| crystal | case | method | remark | core-level Zr 3d binding-energy shift (relative to the mean line inside the amorphous ZrO2 without the defect) [eV] |
|---|---|---|---|---|
| a-ZrO₂/a-Al₂O₃ stack | Zr atom (bonded to 6 O at 1.98 to 2.79 Å; 2.3 Å from the defect's centre; 1.7 Å into the amorphous ZrO2 from the interface) at an O vacancy (charge +2; 1.8 Å into the amorphous ZrO2 from the interface) in a stack | r2SCAN ΔSCF on HSE06 geometries | atoms' shifts narrowly missed their lab check; one small model of the interface; includes a wider rearrangement of the stack | 0.67 |